formula; symmetry; system; functional; surface energy [J/m2]
(100) CaC2-type LuC₂ surface; I4/mmm, no. 139; 3.5 Å film; DFT (r2SCAN); 1.17